DFT results

amorphous InGaZnO4 cooled from the melt at 270 K/ps, Ga atom (neighbours O at 1.84, 1.86, 1.86 and 1.88 Å; nearest metal In at 3.01 Å), pristine, quenched model 1 / HSE06 ΔSCF on r2SCAN geometries (remark: not checked against measurements; a learned potential made the glass) / XPS chemical shift ΔE_b of the Ga 2p level relative to its mean in the defect-free film: -0.05 eV